Calculated properties

| Crystal | Space group | Method | Result |
|---|---|---|---|
| Ni2IrSb6 | P-31m | r2SCAN | states at Fermi level with spin-orbit coupling 0.29 per eV per atom |
| YNiRhIn | F-43m, no. 216 | r2SCAN | magnetic moment 0.14 μB/atom |